ωB97X-D3(BJ) predicts that gaseous WF3Cl (name: chlorotrifluorotungsten) (remark: a ground state's spin is unsure) has a shortest central atom–ligand distance d(W–F) of 1.831 Å, a largest W–F separation between centre and ligand of 1.843 Å, a W–Cl distance of 2.231 Å, a minimum bond angle θ(Cl–W–F) of 94 °, a maximum Cl-W-F angle of 153 ° and a smallest F–W–F bond angle of 91 °.